According to MACE-MPA-0 (machine-learned potential), ordered Zn0.5Cd0.5Te [R3m] (biaxially strained by +1.5% in the (0001) plane) has an elastic strain energy of 3.343 meV per atom and an avg. in-plane stress (+ = tension) of 1.053 GPa. According to GGA-PBEsol, Co3CdN [Pm-3m] (nonmagnetic calculation) (remark: doubtful) has a density of states within about 0.4 eV of the Fermi energy of 1.343 states/eV per atom. At the GLLB-SC level, GeBi2Sb2Te7 [P3m1] (biaxially strained by +1.5% in the (0001) plane) shows an orientationally averaged effective hole mass (harmonic average) of 0.071 m₀. At the PBE+D3(BJ) level, VSSe [P3m1] shows a crystal density of 5.044 g/cm3, a nearest-neighbor distance averaged over all atoms of 2.383 Å, an a of 3.220 Å, a lattice parameter c of 11.88 Å and a ⟨d⟩ from the V site to its 6 NNs of 2.408 Å.